DFT results

Q: What does HSE12 give for YIrZn (P31m)?
A: The density of states within about 0.4 eV of the Fermi energy is 0.355 states/eV per atom.

Task: estimate the r2SCAN meta-GGA result for AgCo2NiF8 (Cmmm) (remark: not the ground state).
Answer: formation enthalpy -2.03 eV atom⁻¹

Task: estimate the HSE06 hybrid DFT result for RuSb (Pnma) (remark: doubtful: it includes the strain energy of another functional's geometry).
Answer: formation enthalpy -0.29 eV atom⁻¹

Task: estimate the HSE06 hybrid DFT result for the point defect V_C^0 in Zr3CN2 (P-6m2) (36-atom host supercell).
Answer: density of states within about 0.4 eV of the Fermi energy 0.231 states/eV per atom

Q: What does vdW-DF-cx give for a thin film exposing the (110) face of Nb8Pt (thickness ≈ 14 Å)?
A: The density of states within about 0.2 eV of the Fermi energy is 1.058 states/eV per atom.

Q: What does r2SCAN meta-GGA give for the point defect V_Rh^0 (site 2 of 2) in MgRh2Ni (I-4m2) (32-atom cell, μi = μi(pure element))?
A: The ΔEf is 1.37 eV.

Task: estimate the DFT (PBEsol) result for a (001) slab of Nb2O2F3 (C2/c) (slab thickness = 8.1 Å).
Answer: E_vac − EF 3.89 eV

Q: What does HSE06 hybrid DFT give for the (100) surface of Au2PdSn (I-4m2) (8.2 Å film) (remark: doubtful)?
A: The density of states within about 0.2 eV of the Fermi energy is 0.375 states/eV per atom.